According to DFT-r2SCAN, P solute atom at the [001] symmetric tilt Σ5 (310) grain boundary in face-centred cubic Cu (most favorable segregation site, 1 solute per 0.81 nm²) has a shortest P-Cu distance from the solute of 2.24 Å, a net atomic charge of the P solute (Bader) of -0.57 e and a V_Voronoi of the P solute of 11.6 Å³.